r2SCAN ΔSCF on r2SCAN+rVV10 geometries gives a C atom (in C4H12NSi; bonded to 3 H and Si; one of 2 alike) of reacted SiMe3(NMe2) (split into C4H12NSi (on C) and CH3 (on C)) on bare diamond(100), with symmetric dimers (2×1) (θ = 0.99 nm⁻²) (remark: its lab check passed, but had no case like this; other products may be lower) a C 1s binding energy (referenced to the vacuum level of the adsorbate-free surface, calibrated to one measured line) of 289.81 eV, a C 1s BE shift from the substrate signal of -1.15 eV, a C 1s initial-state shift vs. the substrate line of -2.06 eV and a core-hole screening contribution to the C 1s BE shift relative to the substrate signal of 0.91 eV. PBEsol ΔSCF on r2SCAN+rVV10 geometries gives a C atom (bonded to H, N and C; one of 2 alike) of intact adsorbed pyridine on clean anatase TiO2(101) (θ = 0.86 nm⁻²) a C 1s binding energy (referenced to the vacuum level of the adsorbate-free surface, calibrated to one measured line) of 291.33 eV. PBEsol ΔSCF on r2SCAN+rVV10 geometries predicts that a C atom (in C16H41HfN4; bonded to 2 H, N and C; C-N 1.47 Å, C-C 1.53 Å) of reacted Hf(NEt2)4 (turned into C16H41HfN4 (with H from the slab, on O)) on amorphous Al2O3 with 7.2 OH per nm² (coverage 0.45 per nm²) (remark: its lab check passed, but had no case like this; one small patch, and a learned potential made the glass; the surface is metastable, as it has a lower form; other products may be lower) has a C 1s binding energy (referenced to the vacuum level of the adsorbate-free surface, calibrated to one measured line) of 290.08 eV. PBEsol ΔSCF on r2SCAN+rVV10 geometries predicts that a C atom (bonded to 3 H and C; one of 8 alike) of intact adsorbed Hf(OiPr)4 on pristine Ru(0001) (θ = 0.63 nm⁻²) (remark: its lab check passed, but had no case like this) has a C 1s binding energy (referenced to the Fermi level, calibrated to one measured line) of 284.39 eV. PBEsol ΔSCF on r2SCAN+rVV10 geometries predicts that a C atom (bonded to H, 2 C and Ru; one of 10 alike) of intact adsorbed RuCp2 on a-HfO2 with F coverage of 6.7 nm⁻² (θ = 0.84 nm⁻²) (remark: its lab check passed, but had no case like this; one small patch, and a learned potential made the glass; the surface is metastable, as it has a lower form) has a C 1s binding energy (referenced to the vacuum level of the adsorbate-free surface, calibrated to one measured line) of 290.58 eV. PBEsol ΔSCF on r2SCAN+rVV10 geometries predicts that a C atom (bonded to 3 H and N; C-N 1.45 Å) of intact adsorbed AlH3(NMe3) on Ir(111)-(2×2) with 0.25 ML of O in fcc sites (θ = 0.98 nm⁻²) (remark: its lab check passed, but had no case like this; at best metastable, as a reacted form is lower) has a C 1s binding energy (referenced to the Fermi level, calibrated to one measured line) of 284.33 eV. RPBE ΔSCF on r2SCAN+rVV10 geometries gives a C atom (bonded to H, 2 C and Ru; one of 4 alike) of intact adsorbed tricarbonyl(1,3-cyclohexadiene)ruthenium on pristine Co(0001) (θ = 1.19 nm⁻²) (remark: its lab check passed, but had no case like this) a C 1s binding energy (referenced to the Fermi level, calibrated to one measured line) of 284.03 eV. r2SCAN ΔSCF on r2SCAN+rVV10 geometries predicts that a C atom (in C2H5; bonded to 2 H and C, and to Ti of the surface) of the adsorbed product of the step GaEt3 → GaEt2* + Et* on pristine TiN (100) facet (θ = 0.86 nm⁻²) (remark: its lab check passed, but had no case like this; the product may have lower forms) has a C 1s binding energy (referenced to the Fermi level, calibrated to one measured line) of 283.29 eV. PBEsol ΔSCF on r2SCAN+rVV10 geometries predicts that a C atom (bonded to 2 H, N and C) of intact adsorbed (3-aminopropyl)triethoxysilane on pristine Mo(110) (θ = 0.65 nm⁻²) (remark: its lab check passed, but had no case like this) has a C 1s binding energy (referenced to the Fermi level, calibrated to one measured line) of 286.18 eV. PBEsol ΔSCF on r2SCAN+rVV10 geometries gives a C atom (in C3H9OSi; bonded to 3 H and Si) of the adsorbed product of the step O-H* + SiHMe(OEt)2 → O-SiHMe(OEt)* + EtOH on amorphous SiO2 with a surface OH density of 4.1 nm⁻² (θ = 0.69 nm⁻²) (remark: its lab check passed, but had no case like this; one small patch, and a learned potential made the glass; the surface is metastable, as it has a lower form; the product may have lower forms) a C 1s binding energy (referenced to the vacuum level of the adsorbate-free surface, calibrated to one measured line) of 290.00 eV. PBEsol ΔSCF on r2SCAN+rVV10 geometries gives a C atom (in C2H6Al; bonded to 3 H and Al) of reacted AlMe2Cl (split into C2H6Al (on F, O and Zn) and Cl (on Zn)) on fluorinated wurtzite-phase ZnO(10-10) carrying 11.9 F/nm² (θ = 0.75 nm⁻²) (remark: its lab check passed, but had no case like this; the surface is metastable, as it has a lower form; other products may be lower) a C 1s binding energy (referenced to the vacuum level of the adsorbate-free surface, calibrated to one measured line) of 289.01 eV. HSE06 ΔSCF on r2SCAN+rVV10 geometries gives a C atom (in CH3; bonded to 3 H, and to Si of the surface) of reacted InMe3 (split into C2H7InO (with OH from the slab, with no bond to the surface) and CH3 (on Si)) on Si(111), with one OH on each top Si atom (coverage 0.87 per nm²) (remark: its lab check passed, but had no case like this; an idealized termination; other products may be lower) a C 1s binding energy (referenced to the vacuum level of the adsorbate-free surface, calibrated to one measured line) of 288.52 eV.